When a neutral Si-on-Ge antisite (6-fold site) in Ge4SnSiN8 (space group R3m) (28-atom cell) is calculated with PBE0, the calculated largest gap near EF is 3.307 eV and the calculated E_LUMO − E_HOMO is 3.307 eV. When In₂Ga₂SSe₃ (space group P3m1) is calculated with HSE06+D3(BJ)-ATM, the calculated largest gap near EF is 1.177 eV and the calculated E_LUMO − E_HOMO is 1.177 eV.